[transition-state theory on HSE06-D3(BJ)//r2SCAN+rVV10] OH-terminated α-cristobalite SiO2(101), 4.9 single SiOH/nm², reaction O-Ti(C5Me5)(OMe)2* + O3 → O-Ti(OMe)2(C5Me5O3)* (oxidant's insertion; following O-H* + Ti(C5Me5)(OMe)3 → O-Ti(C5Me5)(OMe)2* + MeOH; the grafted Ti is bonded to one O of the surface), in-plane supercell area 1.63 nm² (remark: not checked against measurements; one determinant describes ozone poorly): lg(r/s⁻¹) per free surface site, gas → TS, 1 Torr, 100 °C = -2.7, lg(r/s⁻¹) per free surface site, gas → TS, 1 Torr, 200 °C = -1.8, lg(r/s⁻¹) per free surface site, gas → TS, 1 Torr, 300 °C = -1.2, lg(r/s⁻¹) per free surface site, gas → TS, 1 Torr, 400 °C = -0.7
[transition-state theory on HSE06-D3(BJ)//r2SCAN+rVV10] otherwise H-covered Si(001)-2×1 with rebonded SB steps, reaction GeH3Cl(g) → GeH3* + Cl* (dissociative adsorption) at two neighbouring rebonded atoms at a step's foot (bare Si and bare Si), 4.73 nm² cell (remark: r2SCAN+rVV10 missed its lab check on barriers; a lower path may exist): lg(r/s⁻¹) per free surface site, gas → TS, 1 Torr, 600 °C = 4.5, lg(r/s⁻¹) per free surface site, gas → TS, 1 Torr, 800 °C = 4.2, lg(r/s⁻¹) per free surface site, gas → TS, 1 Torr, 1000 °C = 3.9, log10 k (s⁻¹) for barrier crossing from the adsorbed state, 400 °C = 11.7, log10 k (s⁻¹) for barrier crossing from the adsorbed state, 600 °C = 11.8, log10 k (s⁻¹) for barrier crossing from the adsorbed state, 800 °C = 11.9
[transition-state theory on HSE06-D3(BJ)//r2SCAN+rVV10] dimerized Si0.5Ge0.5(100) with OH at the Si end and H at the Ge end of each dimer, on alternating sides of the row, etch step (*GeH)(*Si)2Si(OH) + HF(g) → (*GeH)(*Si)2SiF + H2O(g) (HF replacing OH), reacting Si initially bonded to O (1.66 Å), Si (2.35 Å), Si (2.36 Å) and Ge (2.47 Å), breaking the 1.66 Å bond, cell area 1.22 nm² (remark: r2SCAN+rVV10 missed its lab check on barriers; one random arrangement of the alloy): common logarithm of the rate in s⁻¹ per empty site for crossing the barrier from the gas at 1 Torr and 250 °C = -3.6, common logarithm of the rate in s⁻¹ per empty site for crossing the barrier from the gas at 1 Torr and 600 °C = -1.3, log₁₀ of the surface reaction rate constant k (s⁻¹) from the adsorbed state at 25 °C = -8.1, log₁₀ of the surface reaction rate constant k (s⁻¹) from the adsorbed state at 250 °C = 0.5, log₁₀ of the surface reaction rate constant k (s⁻¹) from the adsorbed state at 600 °C = 5.1
[transition-state theory on HSE06-D3(BJ)//r2SCAN+rVV10] Ge(111), with one H on each top Ge atom, etch step (*Ge)SiH2(OH) + HF(g) → *GeH + SiH2F(OH)(g) (HF breaking the last Si-Ge back bond), 1.25 nm² cell (remark: r2SCAN+rVV10 missed its lab check on barriers): common logarithm of the rate in s⁻¹ per empty site for crossing the barrier from the gas at 1 Torr and 25 °C = -17.7, common logarithm of the rate in s⁻¹ per empty site for crossing the barrier from the gas at 1 Torr and 250 °C = -9.1, common logarithm of the rate in s⁻¹ per empty site for crossing the barrier from the gas at 1 Torr and 600 °C = -4.4, log₁₀ of the surface reaction rate constant k (s⁻¹) from the adsorbed state at 25 °C = -14.0, log₁₀ of the surface reaction rate constant k (s⁻¹) from the adsorbed state at 250 °C = -2.9, log₁₀ of the surface reaction rate constant k (s⁻¹) from the adsorbed state at 600 °C = 3.0